1. In5CoHf [No. 123]: PBEsol ΔHf -0.08 eV per atom
2. CdGeZn2O4 [P2/m]: HSE06 (remark: doubtful: it includes the strain energy of another functional's geometry) ΔHf -1.04 eV per atom
3. In6Rh4Sc3Hf3 [No. 38]: MACE-MPA-0 (machine-learned potential) ΔHf -0.62 eV per atom
4. NbK2Br4I2 [No. 139]: r2SCAN ΔHf -1.45 eV per atom
5. Ta3W2Ru3 [Imm2]: PET-OMat-S (machine-learned potential) ΔHf -0.02 eV per atom
6. Bi2Si2O7 [No. 227]: MACE-MPA-0 (machine-learned potential) ΔHf -2.02 eV per atom
7. YScTl2Se4 [P-1], P-1 order: r2SCAN ΔHf -1.54 eV per atom
8. CoZrGe [No. 194]: LDA ΔHf -0.69 eV per atom